Computed values

ZrTiN2 (space group P-6m2) | r²SCAN+D3(BJ)-ATM | ab-plane ρ × λ 23.97 10⁻¹⁶ Ω m² | c-axis resistivity scaling figure of merit (ρ0λ) 8.101 10⁻¹⁶ Ω m²
LaZn3Ga (space group I4mm) | DFT-PBEsol | ab-plane ρ × λ 13.76 10⁻¹⁶ Ω m² | c-axis resistivity scaling figure of merit (ρ0λ) 12.73 10⁻¹⁶ Ω m² | Poisson's ratio (Voigt–Reuss–Hill average) 0.257 | longitudinal sound speed in the polycrystalline material 4.499 km/s | S-wave velocity of the polycrystalline material 2.572 km/s | elastic Debye temperature θD 319.7 K
AgHfSc4 (space group P4/mmm, #123) | DFT-PBEsol | ab-plane ρ × λ 10.89 10⁻¹⁶ Ω m² | c-axis resistivity scaling figure of merit (ρ0λ) 18.10 10⁻¹⁶ Ω m² | Poisson's ratio (Voigt–Reuss–Hill average) 0.294 | longitudinal sound speed in the polycrystalline material 4.391 km/s | S-wave velocity of the polycrystalline material 2.372 km/s | elastic Debye temperature θD 282.1 K
SnGaMg2 (space group I4/mmm, #139), on the lattice of Mg2AlSn | DFT-r2SCAN | ab-plane ρ × λ 7.331 10⁻¹⁶ Ω m² | c-axis resistivity scaling figure of merit (ρ0λ) 9.463 10⁻¹⁶ Ω m²
TiLaN2 (space group P4/mmm, #123) | DFT-r2SCAN | ab-plane ρ × λ 45.48 10⁻¹⁶ Ω m² | c-axis resistivity scaling figure of merit (ρ0λ) 12.23 10⁻¹⁶ Ω m²
TaRuCu (space group I4mm) | DFT-r2SCAN | ab-plane ρ × λ 37.35 10⁻¹⁶ Ω m² | c-axis resistivity scaling figure of merit (ρ0λ) 63.29 10⁻¹⁶ Ω m²
GaP (space group I4mm) | DFT-PBEsol | ab-plane ρ × λ 8.450 10⁻¹⁶ Ω m² | c-axis resistivity scaling figure of merit (ρ0λ) 23.06 10⁻¹⁶ Ω m²
RhV3Hf2 (space group R-3m, #166) | DFT-PBEsol | ab-plane ρ × λ 20.14 10⁻¹⁶ Ω m² | c-axis resistivity scaling figure of merit (ρ0λ) 15.28 10⁻¹⁶ Ω m² | Poisson's ratio (Voigt–Reuss–Hill average) 0.337 | longitudinal sound speed in the polycrystalline material 5.078 km/s | S-wave velocity of the polycrystalline material 2.517 km/s | elastic Debye temperature θD 335.6 K
YScCu (space group I4mm) | DFT-r2SCAN | ab-plane ρ × λ 16.56 10⁻¹⁶ Ω m² | c-axis resistivity scaling figure of merit (ρ0λ) 21.32 10⁻¹⁶ Ω m²
β-Sn (space group I41/amd, #141) | DFT-r2SCAN | ab-plane ρ × λ 8.485 10⁻¹⁶ Ω m² | c-axis resistivity scaling figure of merit (ρ0λ) 9.931 10⁻¹⁶ Ω m²
CuPdSb2 (space group P-3m1, #164), on the lattice of PdAuSb2 | DFT-PBEsol | ab-plane ρ × λ 10.76 10⁻¹⁶ Ω m² | c-axis resistivity scaling figure of merit (ρ0λ) 14.78 10⁻¹⁶ Ω m²
Al2Pt2La (space group P4/mmm, #123) | DFT-PBEsol | ab-plane ρ × λ 7.619 10⁻¹⁶ Ω m² | c-axis resistivity scaling figure of merit (ρ0λ) 21.46 10⁻¹⁶ Ω m² | Poisson's ratio (Voigt–Reuss–Hill average) 0.356 | longitudinal sound speed in the polycrystalline material 4.294 km/s | S-wave velocity of the polycrystalline material 2.033 km/s | elastic Debye temperature θD 253.4 K
fluorite-type CoSi2 (space group Fm-3m), -1% biaxial strain in the (111) plane | DFT-r2SCAN | ab-plane ρ × λ 9.175 10⁻¹⁶ Ω m² | c-axis resistivity scaling figure of merit (ρ0λ) 9.441 10⁻¹⁶ Ω m² | strain-induced change in total energy 2.799 meV/atom | mean in-plane stress σ∥ (positive = tensile) -3.709 GPa
V4W (space group R-3m) | DFT-PBEsol | ab-plane ρ × λ 4.448 10⁻¹⁶ Ω m² | c-axis resistivity scaling figure of merit (ρ0λ) 5.446 10⁻¹⁶ Ω m² | Poisson's ratio (Voigt–Reuss–Hill average) 0.388 | longitudinal sound speed in the polycrystalline material 5.515 km/s | S-wave velocity of the polycrystalline material 2.364 km/s | elastic Debye temperature θD 334.1 K
W2RhAg (space group I4/mmm) | DFT-r2SCAN | ab-plane ρ × λ 8.624 10⁻¹⁶ Ω m² | c-axis resistivity scaling figure of merit (ρ0λ) 12.32 10⁻¹⁶ Ω m²
AgSb2 (space group P-3m1, #164), on the lattice of CdSb2 | DFT-PBEsol | ab-plane ρ × λ 10.56 10⁻¹⁶ Ω m² | c-axis resistivity scaling figure of merit (ρ0λ) 14.23 10⁻¹⁶ Ω m²
AlAu2Mg (space group P4/mmm, #123) | DFT-r2SCAN | ab-plane ρ × λ 9.094 10⁻¹⁶ Ω m² | c-axis resistivity scaling figure of merit (ρ0λ) 13.24 10⁻¹⁶ Ω m²
PdAuSb2 (space group P-3m1) | DFT-r2SCAN | ab-plane ρ × λ 11.27 10⁻¹⁶ Ω m² | c-axis resistivity scaling figure of merit (ρ0λ) 14.48 10⁻¹⁶ Ω m²
GaSi2Ge (space group R3m) | DFT-r2SCAN | ab-plane ρ × λ 10.73 10⁻¹⁶ Ω m² | c-axis resistivity scaling figure of merit (ρ0λ) 5.002 10⁻¹⁶ Ω m²
Mo3Ru (space group P4/mmm), on the lattice of Ta3Ru | DFT-PBEsol | ab-plane ρ × λ 5.351 10⁻¹⁶ Ω m² | c-axis resistivity scaling figure of merit (ρ0λ) 7.527 10⁻¹⁶ Ω m²
InSb2 (space group P-3m1, #164) | DFT-PBEsol | ab-plane ρ × λ 8.888 10⁻¹⁶ Ω m² | c-axis resistivity scaling figure of merit (ρ0λ) 8.082 10⁻¹⁶ Ω m²
ZnNiY2C (space group P4/mmm, #123) | DFT-PBEsol | ab-plane ρ × λ 15.49 10⁻¹⁶ Ω m² | c-axis resistivity scaling figure of merit (ρ0λ) 11.02 10⁻¹⁶ Ω m² | Poisson's ratio (Voigt–Reuss–Hill average) 0.295 | longitudinal sound speed in the polycrystalline material 5.415 km/s | S-wave velocity of the polycrystalline material 2.921 km/s | elastic Debye temperature θD 373.1 K
GaNb2P (space group R-3m, #166) | DFT-r2SCAN | ab-plane ρ × λ 11.45 10⁻¹⁶ Ω m² | c-axis resistivity scaling figure of merit (ρ0λ) 10.42 10⁻¹⁶ Ω m²
bcc K, -2% biaxial strain in the (001) plane | DFT-PBEsol | ab-plane ρ × λ 21.69 10⁻¹⁶ Ω m² | c-axis resistivity scaling figure of merit (ρ0λ) 21.64 10⁻¹⁶ Ω m² | strain-induced change in total energy 0.602 meV/atom | mean in-plane stress σ∥ (positive = tensile) -0.047 GPa